HfSiC$_{2}$ (R3m) was studied in SevenNet-l3i5 (machine-learned potential), where its average volume per atom equals 13.6 Å^3/atom.

Within PET-OMat-S (machine-learned potential), In₂GaAlN₄ (P3m1) is found to have an average volume per atom of 13.6 Å^3/atom.